Within transition-state theory on ωB97M-V//r²SCAN+rVV10 (no better than guessing on published processes), the initial uptake of AsH3 with no inhibitor on H/Ge(100)-(2×1) (1 H per dimer atom) vs a-SiO2 (OH density 4.1 nm⁻²) (at 10 Pa precursor) (remark: r2SCAN+rVV10 missed its lab check on sticking probabilities; first steps on ideal surfaces, not a film's selectivity; one patch of a glass that a learned potential made; the limits are for a further step that takes 1 s or no time; the slab has a lower form; this approach missed its lab check on selectivity; uptake on H-terminated Ge may be too low) is found to have a decadic logarithm of the rate of uptake on H-terminated Ge normalised to that on SiO2 (lower bound, 400 °C) of -0.6, a decadic logarithm of the rate of uptake on H-terminated Ge normalised to that on SiO2 (lower bound, 500 °C) of -0.4, a decadic logarithm of the rate of uptake on H-terminated Ge normalised to that on SiO2 (lower bound, 600 °C) of -0.3, an upper bound of log₁₀ of the uptake rate on hydrogen-terminated germanium relative to SiO2 at 400 °C of 2.8, an upper bound of log₁₀ of the uptake rate on hydrogen-terminated germanium relative to SiO2 at 500 °C of 2.5 and an upper bound of log₁₀ of the uptake rate on hydrogen-terminated germanium relative to SiO2 at 600 °C of 2.2.